Formula & Space group & System & observed & Theory & Remark & Result \\
\hline
CrCdAlF$_6$ & P312, No. 149 & with the lattice vectors of CrCdInF$_6$ & - & PBEsol & - & largest spin moment on one atom 2.716 μB \\
ordered Ni$_2$Sn$_{0.5}$Si$_{0.5}$O$_4$ & F$\bar{4}$3m, No. 216 & 8 GPa & - & LDA+U & - & largest spin moment on one atom 1.734 μB \\
BaCuAuF6 & C2 & - & - & HSE06 & - & largest spin moment on one atom 0.786 μB \\
FeNbO$_4$ & Pnc2, No. 30 & with the lattice vectors of ScNbO$_4$ & - & r2SCAN & - & largest spin moment on one atom 4.102 μB \\
Cu2MnZrSe4 & Fmm2 & - & - & PBEsol+U & - & largest spin moment on one atom 4.441 μB \\
α-BiFeO$_3$ & - & ε$_{biax}$ = -2% in the (0001) plane & unstrained BiFeO3 (R3c): ordered moment 3.75 μB (for Fe) & PBEsol & - & largest spin moment on one atom 3.482 μB; energy relative to the unstrained cell 9.572 meV/atom; mean in-plane stress, positive in tension -6.431 GPa \\
Mg2NiO3 & Immm & -1% uniaxial strain along [100] & - & r²SCAN+rVV10 & - & largest spin moment on one atom 1.634 μB; energy relative to the unstrained cell 0.927 meV/atom; uniaxial stress, positive in tension -3.275 GPa \\
AgMn2InTe4 & I-42m & -0.75% biaxial strain in the (001) plane & - & LDA & - & largest spin moment on one atom 4.587 μB \\
PbMn$_2$I$_6$ & C2/m, No. 12 & - & - & optB88-vdW+U & - & largest spin moment on one atom 4.580 μB \\
RuCo$_8$ & I4/mmm, No. 139 & - & - & r2SCAN & - & largest spin moment on one atom 1.998 μB \\
CuC$_4$N$_2$H$_4$Cl$_2$ & C2/m, No. 12 & 3 GPa & - & HSE06+D3(BJ) & - & largest spin moment on one atom 0.689 μB \\
K2VBr3F & Immm & on the lattice of K2VCl3F & - & MS1 & - & largest spin moment on one atom 2.647 μB \\
BaIrSiO$_6$ & P312, No. 149 & under uniaxial strain of +2% in the [11$\bar{2}$0] direction & - & HSE03 & - & largest spin moment on one atom 1.347 μB; energy relative to the unstrained cell 2.928 meV/atom; uniaxial stress, positive in tension 3.466 GPa \\
GdTlS2 & R-3m & - & - & HSE06 & - & largest spin moment on one atom 7.019 μB \\
Co$_2$P$_2$O$_7$ & C2/m, No. 12 & - & - & PBEsol & - & largest spin moment on one atom 2.566 μB \\
Sr$_2$Cr$_2$OSe$_2$F$_2$ & I4/mmm, No. 139 & 12 GPa & - & HSE06 & - & largest spin moment on one atom 3.238 μB \\
NiSnF$_6$ & R$\bar{3}$, No. 148 & - & - & LDA & - & largest spin moment on one atom 1.677 μB \\
ilmenite TiFeO$_3$ & - & - & ordered moment 4 μB (ilmenite, for Fe) & r2SCAN & - & largest spin moment on one atom 3.627 μB \\
CoSi$_2$N$_2$S$_2$ & C2/m, No. 12 & 2 GPa & - & revTPSS & - & largest spin moment on one atom 0.977 μB \\
NaCeOsH$_6$ & F$\bar{4}$3m, No. 216 & 8 GPa & - & LDA & - & largest spin moment on one atom 0.863 μB \\
orthorhombic CuGeO$_3$ & Pmma, No. 51 & (001) plane strained biaxially by +1%, remaining dimensions unchanged & - & vdW-DF2 & not the ground state & largest spin moment on one atom 0.000 μB \\
La$_2$GaFeO$_6$ & R$\bar{3}$, No. 148 & - & - & r2SCAN & not the ground state & largest spin moment on one atom 4.034 μB \\
Cs2KMoBrF5 & I4mm & - & - & r2SCAN & doubtful: two programs disagree under PBEsol & largest spin moment on one atom 1.959 μB \\
spinel Ni$_2$GeO$_4$ & - & ε$_{biax}$ = +1% in the (001) plane & unstrained Ni2GeO4 (spinel, Fd-3m): ordered moment 2.2 μB (for Ni, neutron diffraction) & r2SCAN & - & largest spin moment on one atom 1.677 μB; energy relative to the unstrained cell 1.949 meV/atom; mean in-plane stress, positive in tension 3.104 GPa \\